Calculated properties

Fr4Zn2Cd2SbAs3 in Imm2; GGA-PBEsol; Sb–neighbour distance averaged over the 3 closest atoms 2.677 Å
HfBi₂Sb in Cmc2₁; r²SCAN; Sb–neighbour distance averaged over the 3 closest atoms 3.046 Å
Sb₃As₅Se₁₂ in Pm; HSE06+D3; Sb–neighbour distance averaged over the 3 closest atoms 2.684 Å; As–neighbour distance averaged over the 3 closest atoms 2.504 Å